the reaction Hhfac* → hfac* + H* on Ir(211) (Hhfac: hexafluoroacetylacetone (enol), hfac: hexafluoroacetylacetonate) was studied in harmonic transition-state theory on RPBE//rev-vdW-DF2, where its log10 of the forward rate constant in s⁻¹ (200 °C) equals 3.4, its log10 of the forward rate constant in s⁻¹ (300 °C) equals 5.1, its log10 of the forward rate constant in s⁻¹ (400 °C) equals 6.3, its log10 of the backward rate constant in s⁻¹ (300 °C, per site at unit coverages) equals -1.2 and its log10 of the reaction probability per collision from the gas (300 °C) equals -7.6. Within transition-state theory on HSE06-D3(BJ)//r2SCAN+rVV10, the reaction MoCl5 → MoCl4* + Cl* at a full inhibitor layer of butanethiol (bound by BuSH + OH* → C4H9S* + H2O; 4.1 per nm²) on amorphous MoO3 with 4.1 OH/nm² (model of the native oxide on Mo) (in-plane cell area 1.46 nm², pressure of the gas 10 Pa) (remark: not checked against measurements; a product has no bond to the surface, and might desorb; a surface atom is drawn up, over an unknown barrier; includes a rearrangement of the surface; its electronic state is in doubt; may be too low, as electrons probably enter the slab's coarsely sampled conduction band; no saddle was found; one patch of a glass that a learned potential made; other bonds change too; the product can fall back, so it assumes a further step that takes 1 s; the products lie above the transition state; with estimated vibrations) is found to have a log10 of the net rate per site in s⁻¹, ignoring competing reactions (250 °C) of -13.2, a log10 of the net rate per site in s⁻¹, ignoring competing reactions (400 °C) of -13.3 and a log10 of the net rate per site in s⁻¹, ignoring competing reactions (550 °C) of -13.3. An O atom (neighbours Ga at 1.89 Å (which has 4 O), Ga at 1.94 Å (4 O), Zn at 2.03 Å (4 O), Zn at 2.10 Å (5 O)) in amorphous InGaZnO4 of low density (5.24 g/cm³) (defect-free, quenched sample 2, 1 eV broadening, energy scale calibrated to ZnO's measured peak) was studied in r2SCAN with half a core hole (remark: such values missed their lab check; a learned potential made the glass), where its onset of the O K-edge absorption (where the cross-section reaches 0.25 Mb) equals 533.30 eV, its centroid of the O K-edge absorption (over 528 to 548 eV) equals 539.16 eV, its peak energy of the O K-edge absorption (1st of 2 peaks) equals 536.1 eV and its peak energy of the O K-edge absorption (2nd of 2 peaks) equals 545.1 eV. Within r2SCAN+rVV10, the reaction HCOOH → O2CH* + H* (by O-H scission) on clean (110) surface of molybdenum (lateral cell area: 1.12 nm²) is found to have a O-H distance at the transition state (a bond that the reaction breaks) of 1.27 Å and a lower bound on the transition state's imaginary frequency of 1377 cm-1. Within r2SCAN+rVV10, scandium-doped Hf0.5Zr0.5O2, monoclinic P21/c polymorph, 6.25% cation-site substitution, 1.56% of O sites vacant as compensation (in-plane cell vectors of the polar phase's (001) plane scaled by +1% biaxial strain, own orientation of lowest energy, one special quasi-random Hf15Zr15Sc2O63 cell) (remark: not checked against measurements) is found to have an energy relative to the polar Pca21 film of -37.2 meV per formula unit. gaseous SiF2(OiPr) (name: difluoro(isopropoxo)silicon) was studied in binary-encounter-Bethe (BEB) theory on Hartree-Fock orbitals with an ωB97M-V threshold (remark: not checked against measurements), where its total electron-impact ionization cross section at 70 eV equals 12.6 Å², its total electron-impact ionization cross section at 100 eV equals 12.8 Å², its total electron-impact ionization cross section at 200 eV equals 10.8 Å², its total electron-impact ionization cross section at 500 eV equals 6.68 Å² and its total electron-impact ionization cross section at 1000 eV equals 4.14 Å². An O atom (bonded to 2 In and 2 Zn; 3.34 Å from the defect) at interstitial H (charge -1; as H on metal; nearest metals Zn at 1.6 Å, Zn at 1.8 Å, In at 2.6 Å, In at 2.8 Å and Zn at 3.2 Å) in indium zinc oxide (amorphous, 1 In per 1 Zn) was studied in LAK on r2SCAN geometries (remark: such values missed their lab check; a learned potential made the glass; usually not the lowest form at this charge; includes a lasting rearrangement of the glass), where its quadrupole coupling C_Q of ¹⁷O equals 2.18 MHz. the elementary step NH3* + F* → NH2* + HF* on Cu(111) was studied in rev-vdW-DF2 (remark: this method missed its lab check; the top lies below the separated reactants or products), where its activation barrier from the separately adsorbed reactants equals 0.72 eV. Within RPBE on rescaled rev-vdW-DF2 geometries, substitutional Ti at the Si site 2.6 Å below the Si-terminated (011) surface of MnP-type RhSi (shortest axis b, longest axis c) (remark: the same calculation in rev-vdW-DF2 missed its lab check on pure metals) is found to have a substitution energy (Ti taken from solid Ti, Si returned to solid Si) of 0.32 eV and a segregation energy (from the like site 4.2 Å deep, negative if this site is favored) of -0.76 eV. Within r2SCAN, ZnSe is found to have an on-site force constant of Zn (in any direction) of 6.2 eV/Å². Within ωB97M-V//ωB97X-D3(BJ), Ta(OH)⁺ formation from gaseous TaF(OH)⁺ by neutral loss of F (remark: not checked against measurements; a ground state's spin is unsure) is found to have a dissociation energy at 0 K of 6.21 eV. the reaction HfOBr2⁺(g) → HfBr2(g) + O⁺(g) was studied in ωB97M-V//ωB97X-D3(BJ) (remark: not checked against measurements; spin-contaminated), where its dissociation energy at 0 K equals 10.74 eV.